Computed values

formula & case & functional & remark & result \\
\hline
vacuum-separated HfO$_2$ (112) slab containing 4 cation planes and constructed from the tetragonal structure (space group P42/nmc) & orientation given in the axes of a 3.6 × 3.6 × 5.2 Å cell, both faces clean & one-shot HSE06 on r2SCAN+rVV10 orbitals and geometries & not checked against measurements; the film left that phase as it relaxed, and what it became depends on the search & slab energy in excess of the bulk crystal divided by the total area of both surfaces 1.358 J m⁻²; energy with respect to the bulk monoclinic (P21/c) phase 926.2 meV per cation \\
a free-standing (011) film of 8 cation layers cut from polar orthorhombic (Pca21) Hf0.5Zr0.5O2 & polar axis c, Hf and Zr in alternate planes, with 1 × (O replaced by 2 F) on each face per 37 Å² cell, faces named by its polarization as cut & LDA on r2SCAN+rVV10 geometries & not checked against measurements; the film left that phase as it relaxed, and what it became depends on the search & excess energy normalised to surface area, averaged over both sides, taking the crystal and free HF and H$_2$O at 0 K as zero 0.557 J m⁻²; excess energy over the bulk monoclinic (P21/c) polymorph and free HF and H$_2$O molecules at 0 K 206.1 meV per cation; E$_{vac}$(P+ face) − E$_{vac}$(P− face) -0.04 eV \\